Calculated properties

compound & symmetry & functional & result \\
\hline
Gd$_{3}$MnB$_{7}$ & Cmcm, orthorhombic & DFT (r2SCAN) & mean Bader basin volume (Gd) 15.7 Å³; mean Bader basin volume (Mn) 10.0 Å³; mean Bader basin volume (B) 10.3 Å³ \\
NbRuRhAu & Pmmm, orthorhombic & DFT (r2SCAN) & mean Bader basin volume (Nb) 12.3 Å³; mean Bader basin volume (Ru) 15.6 Å³; mean Bader basin volume (Rh) 15.5 Å³; mean Bader basin volume (Au) 17.5 Å³ \\
BeGa$_{2}$S$_{4}$ & I-42m, tetragonal & DFT (r2SCAN) & mean Bader basin volume (Be) 2.0 Å³; mean Bader basin volume (Ga) 12.3 Å³; mean Bader basin volume (S) 27.1 Å³ \\
Sr$_{2}$Pd$_{4}$AgSn$_{3}$ & P-4m2, tetragonal & DFT (r2SCAN) & mean Bader basin volume (Sr) 19.6 Å³; mean Bader basin volume (Pd) 23.9 Å³; mean Bader basin volume (Ag) 21.6 Å³; mean Bader basin volume (Sn) 24.1 Å³ \\
PdInTiTe$_{3}$ & P2$_{1}$/m, monoclinic & r2SCAN+rVV10 & mean Bader basin volume (Pd) 19.4 Å³; mean Bader basin volume (In) 25.8 Å³; mean Bader basin volume (Ti) 10.9 Å³; mean Bader basin volume (Te) 32.6 Å³ \\
Au$_{2}$PdAl & Cmcm, orthorhombic & DFT (r2SCAN) & mean Bader basin volume (Au) 20.8 Å³; mean Bader basin volume (Pd) 17.5 Å³; mean Bader basin volume (Al) 5.8 Å³ \\
Zr$_{5}$CBi$_{3}$ & P6$_{3}$/mcm, hexagonal & DFT (r2SCAN) & mean Bader basin volume (Zr) 16.4 Å³; mean Bader basin volume (C) 14.5 Å³; mean Bader basin volume (Bi) 31.5 Å³ \\
YZr$_{2}$Ga$_{4}$ & I4/mmm, tetragonal & DFT (r2SCAN) & mean Bader basin volume (Y) 16.9 Å³; mean Bader basin volume (Zr) 16.7 Å³; mean Bader basin volume (Ga) 22.2 Å³ \\
ScZr$_{2}$Co$_{3}$ & P4/mmm, tetragonal & DFT (r2SCAN) & mean Bader basin volume (Sc) 11.1 Å³; mean Bader basin volume (Zr) 14.2 Å³; mean Bader basin volume (Co) 19.4 Å³ \\
CsTlCu2Se2 & Cmcm & r2SCAN+rVV10 & mean Bader basin volume (Cs) 37.0 Å³; mean Bader basin volume (Tl) 30.8 Å³; mean Bader basin volume (Cu) 17.3 Å³; mean Bader basin volume (Se) 34.5 Å³ \\
Ti2Ir & Cmcm & DFT (r2SCAN) & mean Bader basin volume (Ti) 11.3 Å³; mean Bader basin volume (Ir) 23.1 Å³ \\
MgZnV4O10 & Amm2 & r2SCAN+U & mean Bader basin volume (Mg) 4.9 Å³; mean Bader basin volume (Zn) 9.7 Å³; mean Bader basin volume (V) 8.0 Å³; mean Bader basin volume (O) 15.5 Å³ \\